SnPbGe2CSi3 (Pm); DFT-HSE06; formation energy per atom: 0.43 eV atom⁻¹
Al$_{6}$Sc$_{2}$Y (#191); DFT-PBEsol; formation energy per atom: -0.47 eV atom⁻¹
Hf2V3Pt (R-3m); PET-OMat-S (machine-learned potential); formation energy per atom: -0.45 eV atom⁻¹
Sn$_{7}$Pd$_{5}$ (#107); DFT-r2SCAN; formation energy per atom: -0.38 eV atom⁻¹